monoclinic BaCa₃Zn₂N₂Sb₂ (Pm) | HSE06 | average Ca nearest-neighbor distance: 2.392 angstrom | average Ba nearest-neighbor distance: 2.791 angstrom